Calculated properties

wurtzite-derived beryllium silicon nitride, molybdenum-for-silicon substitution, 1 in 8 / HSE06 / ΔE_sub 4.9 eV
La₂Ir₃PdAl₄ [P4̄m2, No. 115], cadmium-for-palladium substitution, 1 in 4 / SevenNet-l3i5 (machine-learned potential) / ΔE_sub 1.8 eV
Ni₅Al [Cmmm, No. 65], gallium-for-aluminum substitution, 1 in 6 / r2SCAN (remark: doubtful: it includes the strain energy of another functional's geometry) / ΔE_sub 0.6 eV
InGa₄As₂Sb₃ [Cm, No. 8], selenium-for-antimony substitution (next to 4 Ga), 1 in 9 / PBEsol (remark: doubtful) / ΔE_sub -0.2 eV
Mg₂PdO₄ [Cmmm, No. 65], iridium-for-palladium substitution, 1 in 4 / r2SCAN+rVV10 / ΔE_sub -0.2 eV
TaPtS₂Se₂ [P3m1, No. 156], niobium-for-tantalum substitution, 1 in 4 / r2SCAN+rVV10 / ΔE_sub -0.1 eV
fluorite-type platinum dialuminide [Fm3̄m, No. 225], molybdenum-for-platinum substitution, 1 in 16 / MACE-MPA-0 (machine-learned potential) / ΔE_sub 4.0 eV
CZTS [I4̄2m, No. 121], palladium-for-zinc substitution, 1 in 4 / MACE-MPA-0 (machine-learned potential) / ΔE_sub 1.5 eV